{"compound": "amorphous SiO2 with 4.1 OH/nm²", "system": "reaction O-[C4H12NSi]* + MoCl5 → O-MoCl4* + [C4H12NSi]Cl at a full inhibitor layer of bis(dimethylamino)dimethylsilane (bound by SiMe2(NMe2)2 + H* → SiC4H12N* + C2H7N; 2.1 per nm²), less one molecule per cell,, surface cell area 1.45 nm², p = 10 Pa", "method": "transition-state theory on optB88-vdW//r2SCAN+rVV10", "remark": "not checked against measurements; one patch of a glass that a learned potential made; the reference layer relaxed to a lower form; the slab has a lower form; with estimated vibrations", "log10 of net reaction events per site per second at 250 °C, disregarding competing reactions": -13.1, "log10 of net reaction events per site per second at 400 °C, disregarding competing reactions": -10.3, "log10 of net reaction events per site per second at 550 °C, disregarding competing reactions": -8.5}